DFT results

When Li2TaNbO6 (C2, monoclinic) is calculated with DFT-PBE, the a-axis length is 5.099 angstrom, the b-axis length is 9.723 angstrom, the unit-cell edge length c is 5.146 angstrom, the crystal density is 5.081 g cm⁻³ and the ⟨dNN⟩ is 1.984 angstrom.